Calculated properties

| formula | symmetry | system | method | remark | E(ε) − E(0) [meV per atom] |
|---|---|---|---|---|---|
| Cu2GaInSe4 | #82 | +2.4% biaxial strain in the (001) plane | r²SCAN | doubtful: it includes the strain energy of another functional's geometry | 2.606 |